H₂* → 2 H* on O-precovered Mo(321) (10.8 O/nm²), supercell area of 1.11 nm²; rev-vdW-DF2; stretched H–H distance of the dissociating bond in the transition state: 1.19 Å; absolute value of the transition-state imaginary frequency, frozen slab: 912 cm^-1; net adsorbate charge at the transition state from Bader analysis: -0.26 e
surface reaction H₂* + Cl* → HCl* + H* on the Si-terminated NiSi₂(111) surface; rev-vdW-DF2; stretched H–H distance of the dissociating bond in the transition state: 1.05 Å; forming H-Cl bond distance at the TS: 1.55 Å; absolute value of the transition-state imaginary frequency, frozen slab: 711 cm^-1; net adsorbate charge at the transition state from Bader analysis: -0.62 e; ZPE correction to the forward barrier: 0.00 eV
the reaction H2* → 2 H* on Co(0001); rev-vdW-DF2 (remark: a stray imaginary mode, so a lower structure may lie near; it probably has a faster way to split; DFT didn't follow the whole path); stretched H–H distance of the dissociating bond in the transition state: 0.76 Å; absolute value of the transition-state imaginary frequency, frozen slab: 211 cm^-1; net adsorbate charge at the transition state from Bader analysis: -0.01 e; ZPE correction to the forward barrier: -0.06 eV
reaction H2* → 2 H* on Si-terminated HfSi(210) (axes b < c < a); rev-vdW-DF2; stretched H–H distance of the dissociating bond in the transition state: 1.29 Å; absolute value of the transition-state imaginary frequency, frozen slab: 993 cm^-1; net adsorbate charge at the transition state from Bader analysis: -0.65 e; ZPE correction to the forward barrier: -0.11 eV